Within r²SCAN shifted to the HSE06 gap, tetragonal NaBiCr2O8 (space group #119) is found to have a direct absorption onset at α = 1 μm⁻¹ of 3.84 eV, a theoretical onset energy in excess of the band gap Eg of 0.26 eV, a direct absorption onset at α = 10 μm⁻¹ of 3.88 eV, a direct contribution to the absorption coefficient at 589 nm of 0.00 per μm and an ideal solar cell efficiency η (thickness L = 0.5 μm, direct absorption) of 0.2 %. Within HSE06 hybrid DFT, MgPtSbO6 (space group P-31c) is found to have a largest sphere-integrated Pt moment magnitude of 0.27 μB and a largest sphere-integrated O moment magnitude of 0.11 μB. rhombohedral CaLa3Rh8 (space group #160) was studied in r2SCAN meta-GGA (remark: metallic, and in good metals electrons carry most of the heat), where its Pugh's ratio B/G equals 3.08, its longitudinal sound velocity equals 4.61 km s⁻¹, its transverse sound velocity equals 2.19 km s⁻¹, its mean sound velocity vm equals 2.47 km s⁻¹, its Debye temperature (ΘD) equals 278 K and its amorphous limit of the lattice thermal conductivity equals 0.72 W/m-K. Within r²SCAN+rVV10, monoclinic KCaGeCl5 (space group #15) is found to have a m* of holes at 11° from the normal to (100) of 0.69 m₀, a hole band mass in a direction inclined at 11° to [001] of 7.3 m₀ and a hole effective mass along the b axis of 11 m₀. Within r²SCAN+U shifted to the HSE06 gap, tetragonal BaLuCuFeO5 (space group #99) is found to have a long-wavelength index of refraction of 2.19, an ε_inf of 4.79, an optical constant n at 589 nm of 2.31, an optical anisotropy Δn in the long-wavelength limit of 0.249, a Δn(589 nm) of 0.358 and a Vd of 11. Within r²SCAN+U, monoclinic Fe5O2F8 (space group #4) is found to have an electron DOS mass mde of 29 m₀, an effective density of states at the conduction band edge at 300 K of 4e+21 cm⁻³, an energy distance to the next-lowest conduction band with the same spin orientation of 0.16 eV, a valence band DOS mass of 25 m₀, a valence-band effective DOS at 300 K of 3.2e+21 cm⁻³ and a separation of the two highest valence bands in the VBM spin channel of 0.25 eV. orthorhombic CmFeC2 (space group #38) was studied in r2SCAN meta-GGA, where its Vzz(Fe) equals -4.32 ×10²¹ V/m², its electric field gradient asymmetry η at the iron nucleus equals 0.20, its Vzz(C) equals 2.08 ×10²¹ V/m² and its electric field gradient asymmetry η at the carbon nucleus equals 0.68. triclinic TlSn2VCl8 (space group #2) was studied in r²SCAN+U+rVV10, where its atomic volume equals 26.7 Å^3/atom. Within r²SCAN+U, orthorhombic NaFeF3 (space group #63) is found to have a G-modulus of 27.1 GPa, an E of 71.9 GPa, a ν of 0.32, a mass density of 3.85 g/cm^3, a bulk modulus (K) of 67.6 GPa and a universal anisotropy index (5G_V/GR + KV/KR − 6) of 0.75. tetragonal Ta2RuPtSn2 (space group #122) was studied in r2SCAN meta-GGA, where its electron DOS mass mde equals 0.75 m₀, its effective density of states at the conduction band edge at 300 K equals 1.6e+19 cm⁻³, its ΔE to next CB equals 0.00 eV, its effective mass of a hole (m*h) equals 1.2 m₀, its valence band DOS mass equals 4.1 m₀ and its valence-band effective DOS at 300 K equals 2.1e+20 cm⁻³. C16H20S2Si2 (space group P21/c) was studied in r²SCAN+rVV10, where its splitting of the top two valence bands equals 0.00 eV. Sr3Pd2Sn3 (space group Cmcm) was studied in r2SCAN meta-GGA, where its formation energy from the elements equals -0.76 eV per atom.